formula & space group & case & functional & strain-induced change in total energy [meV per atom] & mean in-plane stress (negative in compression) [GPa] \\
\hline
scandium gallium nitride (ScGaN$_2$) & R$\bar{3}$m, No. 166 & +2% biaxial strain in the (0001) plane, other dimensions held & DFT-PBEsol & 13.59 & 10.30 \\
rock salt niobium monocarbide & Fm$\bar{3}$m, No. 225 & +1.6% biaxial strain in the (001) plane, other dimensions held & MEAM (force field) & 14.03 & 11.33 \\